We ran DD-r2SCANH on orthorhombic C3H3BrO2 (Cmc21) and found that its calculated Eg is 5.81 eV.

We ran DFT-PBEsol on Cs3ScF6 (Fm-3m) (on the lattice of Rb3ScF6) and found that its calculated Eg is 6.53 eV.

We ran r2SCAN+rVV10 on TaSn2S2Se4 (C2/m) and found that its calculated Eg is 0.00 eV.

We ran HSEsol on bismuthinite (Bi2S3) (Pnma) and found that its calculated Eg is 1.93 eV. As measured, Bi2S3 (Pnma) has a band gap of 1.3 eV (298 K).

We ran DFT (LDA) on orthorhombic tridymite (SiO2) (C2221) (+2% uniaxial strain along [100]) and found that its calculated Eg is 5.37 eV. As measured, unstrained SiO2 (amorphous) has a band gap of 8.9 eV (approximate).

When α-O (C2/m) (+2% uniaxial strain along [010]) is calculated with HSE06+D3, the calculated Eg is 4.34 eV.

We ran r2SCAN+rVV10 on trigonal Nb2Sn2PtS10 (P-3m1) and found that its calculated Eg is 0.00 eV.

We ran hybrid DFT (HSE06) on rhombohedral ZrLu2CaO6 (R3) and found that its calculated Eg is 6.20 eV.

When cubic Li6PO5Br (F-43m) (+1.5% biaxial strain in the (001) plane) is calculated with DD-PBE0, the calculated Eg is 8.57 eV.

When hexagonal InRhU (P-62m) is calculated with PBEsol+SOC, the calculated Eg is 0.00 eV.

When an atomically thin sheet of MoWS3Se is calculated with DFT (r2SCAN), the calculated Eg is 1.68 eV.

When KO (Cmce) (+0.75% uniaxial strain along [100]) is calculated with hybrid DFT (HSE06), the calculated Eg is 3.98 eV.